Simulation summary

compound & symmetry & system & theory & remark & result \\
\hline
an N vacancy near the interface of Si3N4 on the polar faces of Al0.25Ga0.75N & - & 0.8 Å into the Al0.25Ga0.75N from interface 2, the N face, (000-1), of Al0.25Ga0.75N against Si3N4, at a site bonded to 3 Ga + 1 Si & HSE06 & one site in one model; one charge is only metastable; this method missed its lab check; includes rebonding & vertical CTL from q = -2 to q = -1 with respect to the Al$_{0.25}$Ga$_{0.75}$N VBM 3.10 eV; reorganization energy in the final charge state, q = -2 → -1 1.14 eV; mass-weighted distortion ΔQ (-1/-2) 6.9 amu^½ Å \\
clean Si$_{0.5}$Ge$_{0.5}$(100)-p(2×2) with buckled dimers & - & Al atom (in C2H6Al; bonded to 2 C, and to Ge and Si of the surface) of reacted AlMe3 (split into C2H6Al (on Ge and Si) and CH3 (on Si)), adsorbate coverage of 0.82 per nm² & PBEsol ΔSCF on r2SCAN+rVV10 geometries & not checked against measurements; one random arrangement of the alloy; other products may be lower & Al 2p3/2 binding energy shift relative to Al bonded to 3 C in gas-phase trimethylaluminum -0.49 eV \\
parallel bilayer of ZrS2 on GaSe midway between AbbA BcA and AbbA CaB stacking & - & sites labeled bottom to top, uppercase for anions and lowercase for cations, strained to the same lattice parameter & rev-vdW-DF2 & not checked against measurements; sensitive to the choice of valence shells & stacking energy relative to AbbA BcA 19.73 meV per unit cell; interlayer separation measured between the facing planes of atoms 3.196 angstrom \\
the gas-phase dissociative electron attachment e⁻ + ZnClI → ZnCl + I⁻ & - & - & B2GP-PLYP-D3(BJ)//ωB97X-D3(BJ) & not checked against measurements & 0 K thermochemical limit for the reaction 0.30 eV \\
clean Ge(001)-2x1 & - & reaction Al (second layer) + Ge (top layer) → Al (top layer) + Ge (second layer) (direct exchange between the top two layers; the two bonded atoms swap places directly, with no adatom or vacancy to help), 2.56 nm² surface cell & r2SCAN+rVV10 & not checked against measurements; its electronic state is in doubt & E$_a$ 1.38 eV; reverse activation barrier E$_a$(rev) 1.76 eV \\
splitting of Al(CH$_3$O)I$_2$* into AlI$_2$* and CH$_3$O* on the Al$_3$Ta(110) surface with aluminum as the outermost layer & - & - & RPBE//rev-vdW-DF2 & this method puts whole depositions too far uphill & reaction energy for separately adsorbed reactants and products 0.62 eV \\
alpha-quartz SiO$_2$ & P3$_2$21 & H–vacancy complex (H$_\text{i}$–V$_\text{Si}$), charge -3, atom: O with 1 H at 1.06 Å and 1 Si at 1.58 Å, 1.1 Å from the defect & HSE06 ΔSCF on r2SCAN geometries & such values missed their lab check; an unsure alignment & O 1s core-electron binding energy shift (ΔCEBE) relative to the pristine lattice -3.69 eV \\
layer of Cl adatoms on the (0001) surface of Ru & - & surface cell area 1.02 nm² & r2SCAN+rVV10//rev-vdW-DF2 & - & adsorbate formation energy averaged over the layer, 1.0 nm⁻², with the chemical potential set by Cl$_2$(g) -2.89 eV; adsorbate formation energy averaged over the layer, 2.9 nm⁻², with the chemical potential set by Cl$_2$(g) -2.90 eV; adsorbate formation energy averaged over the layer, 3.9 nm⁻², with the chemical potential set by Cl$_2$(g) -2.91 eV; adsorbate formation energy averaged over the layer, 5.9 nm⁻², with the chemical potential set by Cl$_2$(g) -2.80 eV; adsorbate formation energy averaged over the layer, 6.9 nm⁻², with the chemical potential set by Cl$_2$(g) -2.71 eV; adsorbate formation energy averaged over the layer, 7.9 nm⁻², with the chemical potential set by Cl$_2$(g) -2.58 eV \\
zinc-blende GaP & F-43m & As on P's site, neutral, 1e20 defects/cm³ & HSE06 (partly with r2SCAN force constants) + T-matrix and Boltzmann transport & the same calculation in r2SCAN missed its lab check & reduction in lattice thermal conductivity at 300 K 37 %; extra thermal resistivity at T = 300 K 5.2 m K/kW \\
dissociative ionization of gaseous Ge(OH) to Ge + OH⁺ + 2 e⁻ by electron impact & - & - & B2GP-PLYP-D3(BJ)//ωB97X-D3(BJ) & not checked against measurements; an atom's spin-orbit lowering may be too small & 0 K thermochemical limit for the reaction 17.16 eV \\
CuAu-I Ga$_{0.5}$Al$_{0.5}$As & - & Be substitutional on Al (BeAl), ordered alloy & DD-RSH-CAM + a hydrogenic model with r2SCAN's band mass & this method missed its lab check & (0/1−) thermodynamic transition level above the valence band edge 0.04 eV; (0/1−) thermodynamic transition level below the conduction band edge 1.99 eV \\
hydroxylated m-ZrO$_2$($\bar{1}$11) slab with 4.5 bridge-bonded OH per nm² of surface & - & C atom (in C7H11HfN; bonded to 3 H and N; one of 2 alike) of the adsorbed product of the step O-H* + O-Hf(C5H5)(NMe2)2* → (O)2Hf(C5H5)(NMe2)* + HNMe2 (earlier: HfCp(NMe2)3 binds at O-H and loses NMe2 as HNMe2), adsorbate coverage of 0.75 per nm² & r2SCAN ΔSCF on r2SCAN+rVV10 geometries & its lab check passed, but had no case like this; the product may have lower forms & C 1s XPS peak position on a binding-energy scale zeroed at the adsorbate-free surface's vacuum level and calibrated with one measured line 290.21 eV \\
bridged organosilica glass (SiCOH) with 25% CH$_2$ and 75% O bridges (simulated as Si$_{32}$C$_{16}$O$_{48}$H$_{32}$) & - & reaction Si-O + HF → Si-F + H-O of one molecule with one Si-O bond, attack at the Si of one SiO3C1 unit, 1.62 Å bond picked for low saddle-point energy, leaving O shared by 2 Si with a bridging angle of 127° & rev-vdW-DF2 on r2SCAN+rVV10 geometries & not checked against measurements; the glass is a bond-switching model & energy of the pre-reaction complex relative to the gas-phase molecule and the bare glass -0.54 eV \\
Al-terminated Cmmm Al2Ti(010) with a flat, clean surface & - & cut with its top layer 1.89 Å above the next (Ti) layer, primitive surface cell, with the a axis shorter than b & r2SCAN + Boltzmann transport & this method missed its lab check on pure metals & non-specularity 1 − p of electron scattering (0 if specular) 0.061; direction-averaged (ρ − ρ$_{bulk}$)·d per surface of a thick film 2.38 μΩ cm nm; surface-scattering contribution to the resistivity–thickness product per surface, thick-film limit, current along [100] 2.42 μΩ cm nm; surface-scattering contribution to the resistivity–thickness product per surface, thick-film limit, current along [001] 2.30 μΩ cm nm; complement of the specularity parameter, 1 - p, before structural relaxation (0 for specular scattering) 0.069; surface-scattering contribution to the resistivity–thickness product per surface, thick-film limit, for fully diffuse scattering (p = 0) 39.13 μΩ cm nm \\
alpha-Al$_2$O$_3$ & R$\bar{3}$c & interstitial Au atom (Au$_\text{i}$), spin magnetic moments of 0 and 1 μB in charge states +5 and +4, respectively & HSE06 & the same atoms are lower as another defect; one charge is never the lowest (negative U); an unsure charge correction & (5+/4+) thermodynamic transition level above the valence band edge 0.20 eV; (5+/4+) thermodynamic transition level below the conduction band edge 7.91 eV \\
monoclinic HfO$_2$ & P2$_1$/c & H–H complex (H$_\text{i}$–H$_\text{i}$), charge +1, spin 1/2, about C1 symmetry, nucleus: Hf with 7 O at 2.03 to 2.28 Å, 3.55 Å from the atom with the most spin & HSE06 & this charge is never the stable one & integrated spin magnetization in the atom's Voronoi volume 0.012 electrons; d-orbital spin population in the atom's PAW sphere 0.012 electrons \\
isolated neutral F–Se atom pair & - & zero of energy at infinitely separated atoms, lowest electronic state obtained & scalar-relativistic MP2 & not checked against measurements & two-body interaction energy at 0.45 Å separation 847.3 eV; two-body interaction energy at 0.5 Å separation 623.6 eV; two-body interaction energy at 0.6 Å separation 360.6 eV; two-body interaction energy at 0.7 Å separation 215.8 eV; two-body interaction energy at 0.8 Å separation 125.5 eV; two-body interaction energy at 0.9 Å separation 70.77 eV \\
HCOOH* + F* -> HCOO* + HF* on Mo (111) & - & - & optB88-vdW//rev-vdW-DF2 & the same calculation in rev-vdW-DF2 missed its lab check & reaction barrier referenced to the separately adsorbed reactants 0.52 eV \\
near-interface oxygen vacancy in a-HfO$_2$/a-InGaZnO$_4$ & - & 2.0 Å into the amorphous InGaZnO4 from interface 2, total charge +1, reaction: H in the O vacancy → the vacancy + H on a nearby anion & HISS & one path at one site in one model; the reactants have a lower arrangement; not checked against measurements & forward reaction barrier 1.34 eV; reaction energy -0.29 eV \\
Al vacancy on Al-terminated D023 Al3Zr(110) & - & non-reconstructed surface, lowest-γ termination & r2SCAN & not checked against measurements & attempt frequency ν$_0$ (Vineyard) along [$\bar{1}$10] 12 THz; ν$_{imag}$ at the saddle point (magnitude), along [$\bar{1}$10] 2.1 THz \\
the gas-phase reaction SnH3(SMe) → SnH3 + SMe & - & - & CCSD(T)//PBE0-D3(BJ) & not checked against measurements & bond dissociation enthalpy at 298 K 282.4 kJ/mol \\
amorphous TiO$_2$ with 4.1 OH per 100 Å² of surface & - & reaction O-H* + Mo(PhEt)2 → O-Mo(PhEt)(PhEt·H)* (Mo(PhEt)2 = bis(ethylbenzene)molybdenum), 1.46 nm² periodic slab, gas held at 10 Pa & transition-state theory on optB88-vdW//r2SCAN+rVV10 & r2SCAN+rVV10 missed its lab check on sticking probabilities; a lower path may exist; a spin crossing wasn't calculated; a structure isn't fully relaxed; its electronic state is in doubt; one patch of a glass that a learned potential made; the path was followed in a higher electronic state & log10(k$_{rev}$/s⁻¹) at 250 °C 3.4 \\
bare hexagonal La2O3(0001) & - & C atom (in CH3O; bonded to 3 H and O, and to La of the surface) of reacted MeOH (split into CH3O (on La) and H (on La and O)), coverage 0.83 per nm² & r2SCAN on r2SCAN+rVV10 geometries & other products may be lower; a little less sure, as it converged slowly & net Bader charge of the core-ionized carbon atom, core-hole charge included -0.56 e; number of electrons gained by the adsorbate on core-hole formation from Bader analysis, which overestimates the charge transfer 0.18 \\
LiCaSn & P$\bar{6}$m2 & after r2SCAN structural relaxation & LAK + Boltzmann transport with a constant mean free path & the same calculation in r2SCAN missed its lab check & apparent carrier concentration from the magnitude of the mean Hall coefficient at 295 K 0.417 ×10²² cm⁻³; Hall mobility at 295 K divided by the mean free path in nm 4.30 cm2/V·s \\
amorphous Ga-Zn oxide (Ga:Zn = 2:1) & - & O atom (neighbours Ga at 1.86 Å (which has 4 O), Ga at 1.93 Å (5 O), Ga at 1.99 Å (4 O); 2.18 Å from the defect) at an O vacancy holding one H (charge -1; as H on metal; the missing O was bonded to 3 Ga; nearest metals Ga at 1.9 Å, Ga at 1.9 Å, Ga at 2.3 Å, Zn at 3.2 Å and Ga at 3.3 Å) & HSE06 ΔSCF on r2SCAN geometries & not checked against measurements; a learned potential made the glass; metals trap two of the electrons, and in HSE06 such forms are almost never as stable as charge +1; without the cell's charged background, about 0.2 eV higher per unit of positive charge & O 1s XPS binding energy shift vs. the mean over O atoms in the defect-free film 0.64 eV \\
gaseous Fe(C4H6)(CO)⁻ & - & quartet, anion of: (butadiene)(carbonyl)iron & B2GP-PLYP-D3(BJ)//ωB97X-D3(BJ) & the doublet is spin-contaminated, so the true gap may differ much; spin-contaminated & electronic energy difference E(doublet) − E(quartet) 0.21 eV \\
the gas-phase dissociation CClI2⁻ → CClI + I⁻ & - & - & ωB97M-V//ωB97X-D3(BJ) & not checked against measurements & dissociation energy D_0 1.06 eV \\
gas-phase dissociative ionization e⁻ + In(OiPr)2 → In(OiPr) + OiPr⁺ (rearranged) + 2 e⁻ & - & - & PBE0-D3(BJ)//ωB97X-D3(BJ) & not checked against measurements & 0 K thermochemical limit for the reaction 6.86 eV \\
gas-phase reaction Al(OMe)3 + H2O → Al(OH)(OMe)2 + MeOH & - & - & transition-state theory on CCSD(T)//PBE0-D3(BJ) & not checked against measurements; the saddle lies below the separated products; the reactants first form a complex; the barrier from the reactants' complex may be much higher & log10 of the pseudo-first-order rate constant in s⁻¹ at 100 Pa of co-reactant and 400 °C 6.9 \\
gaseous InMe(SMe) & - & name: (methanethiolato)(methyl)indium & ωB97M-V//ωB97X-D3(BJ) & not checked against measurements & vertical ionisation energy (VIE) 7.25 eV; adiabatic ionization potential 6.32 eV; vertical EA 1.37 eV; adiabatic electron affinity (EA_a) 1.86 eV; vertical detachment energy of the anion 2.12 eV \\
Pd & Fm-3m & interstitial H, another low site, H next to 6 Pd, 1.96 Å from the nearest ideal Pd site & PBEsol on rescaled r2SCAN geometries & not checked against measurements; run without spin, though r2SCAN would give the crystal moments & ΔE without ZPE vs. the lowest-energy r2SCAN site (H next to 4 Pd) -0.17 eV \\
amorphous In-Zn oxide (In:Zn = 2:1) & - & hydroxyl's O at interstitial H (charge -1; with two electrons trapped on metals) & r2SCAN ΔSCF & a learned potential made the glass; without the cell's charged background, about 0.2 eV higher per unit of positive charge; most sites may ionize in a larger cell; some sites aren't minima in HSE06; most sites include a lasting rearrangement of the glass; most sites are probably less stable than at charge +1 & mean O 1s core-level binding-energy shift over 8 sites (relative to the O mean in the defect-free film) 0.98 eV; ΔBE(O 1s) relative to the O mean in the defect-free film (min of 8 sites) 0.55 eV; E$_b$(O 1s, highest of 8 sites) − E$_b$(O 1s, defect-free film mean) 1.33 eV \\